Fe7Co (Im-3m), interstitial F
functional: r2SCAN
remark: with a doubt in its output
binding energy E_b of one inserted F atom: -0.16 eV

C2NbTi (R-3m, No. 166), dilute limit of Sn doping
functional: r2SCAN
Sn solution enthalpy: 4.43 eV
E_sol(Sn) at the solubility limit: 4.43 eV
Sn solute misfit volume ΔV: 3.5 Å³

MgPtIn (Pnma)
functional: r²SCAN+rVV10
E_form: -0.64 eV/atom

Ba2In7Ge (P-4m2), (112) surface
functional: r2SCAN
molecular NH3 adsorption energy (DFT, r2SCAN): -0.71 eV

F48Na8Ni8ScTl7 (P312, No. 149)
functional: HSE06
remark: the magnetic order is undecided
magnetic moment per atom: 0.00 Bohr magnetons per atom

GeK2O4Zn (Pca21, No. 29)
functional: HSE06
average volume per atom: 15.4 Å³ per atom

AlB8Hf3 (P6/mmm, No. 191)
functional: r2SCAN
magnetic moment per atom: 0.00 Bohr magnetons per atom

AlBaGe (P-6m2, No. 187)
functional: r²SCAN+rVV10
average volume per atom: 28.1 Å³ per atom

Cd2S4Si(110) surface (I-4, No. 82)
functional: r2SCAN
ionization potential (IP): 6.69 eV

Ca2PtRa(010) surface (Cmcm, No. 63)
functional: r2SCAN
r²SCAN ΔE_ads(H): -0.59 eV
r2SCAN-calculated adsorption energy E_ads for CO: -1.653 eV
difference in adsorption energy (H minus CO) at the r2SCAN level: 1.06 eV

Ag2GeHgSe3Te (Cm, No. 8), neutral vacant Te site
functional: r²SCAN+rVV10
vacancy-induced Δμ_tot: 0.00 μ_B

Zr5Sb3S (P63/mcm), (10-11) surface
functional: r2SCAN
surface formation energy: 1.12 J m-2

AgCuSnTe3 (P21/m, No. 11)
functional: r²SCAN+rVV10
incompressibility: 42 GPa

scheelite-type YVO4 (I41/a), Cd on Y's site
functional: r²SCAN, against HSE06's band edges
donor energy level below the bottom of the conduction band: 3.62 eV
acceptor ionization energy ΔE_A from the valence band edge: 0.78 eV
energy separation between the deepest defect level and the nearest band edge: 0.78 eV

Ta3AlC2 (P63/mmc)
functional: PBEsol
incompressibility: 237 GPa

CdCu2GeSSe3 (Cm, No. 8)
functional: r2SCAN
incompressibility: 67 GPa

ZrMoO5 (C2/c), interstitial Na
functional: the study of a defect (r²SCAN, against HSE06's band edges, with one trapped carrier's self-interaction removed)
ΔH_f of the defect at E_F = E_VBM + E_g/2 in its most favorable growth limit: -0.39 eV
midgap interstitial formation energy E_form relative to the elemental phase: -3.44 eV

P (C2/m)
functional: HSE06
theoretical smallest direct band-gap energy E_g,dir: 3.74 eV
experiment: P (A17, Cmce): band gap = 0.3 eV

Al3Ba2N5Sr (P-1, No. 2), NSP calculation
functional: r2SCAN
average volume per atom: 15.6 Å³ per atom

Mn3Ru2Si3 (P63/mcm), (0001) surface
functional: r2SCAN
vacuum work function: 4.01 eV

Al3Cr4GaMg4S16 (P2/m, No. 10)
functional: r2SCAN
maximum local magnetic moment: 2.78 μ_B
magnetization: 0.00 T
magnetic energy difference ΔE = E_other − E_FM (lowest-energy other order): -8 meV per magnetic atom

cubic zinc dioxide
functional: the study of doping limits (r²SCAN, against HSE06's band edges)
E_C − E_F at the n-type doping limit: 2.48 eV
p-type pinning energy relative to the VBM: -0.65 eV

AlCaO5Ta (C2/c, No. 15)
functional: PBEsol
mean specific surface energy of the Wulff polyhedron: 1.08 J m-2
fractional area of the dominant set of symmetry-equivalent faces on the Wulff polyhedron: 41 %
equilibrium morphology flatness: 1.14
elongation of the crystal's equilibrium form: 1.13
sphericity of the Wulff shape: 0.90
formation energy at a particle size of 5 nm: -2.982 eV/atom

BaO6PdTe(0001) surface (P312, No. 149)
functional: r2SCAN
remark: may be polar
surface formation energy: 1.80 J m-2

D0a Cu3Ti
functional: r2SCAN
shear modulus: 58 GPa
elastic modulus: 156 GPa

GeSe2Sr(010) surface (P21/c, No. 14)
functional: HSE06, as a correction to r²SCAN+rVV10
IP (HSE06, most stable facet): 4.44 eV
HSE06 electron affinity: 2.26 eV

Bi2CdHf2(001) surface (I4/mmm, No. 139)
functional: r2SCAN
vacuum work function: 4.13 eV

C3Ti4 (C2/m, No. 12), dilute limit of As doping
functional: r2SCAN
As solution enthalpy: -0.16 eV
E_sol(As) at the solubility limit: 2.28 eV
As solute misfit volume ΔV: 14.5 Å³

MgZnTe2 (P-4m2), Ag on Zn's site
functional: r²SCAN+rVV10, against HSE06's band edges
acceptor ionization energy ΔE_A from the valence band edge: 0.54 eV
energy separation between the deepest defect level and the nearest band edge: 0.54 eV

CaCN2 (R-3m)
functional: r²SCAN+rVV10
incompressibility: 78 GPa

LiCrTi2N4 (Imma)
functional: r2SCAN
magnetic moment per atom: 0.00 Bohr magnetons per atom

B2LaRh3(10-11) surface (P6/mmm, No. 191)
functional: RPBE
adsorption energy of CO calculated with the RPBE functional: -1.738 eV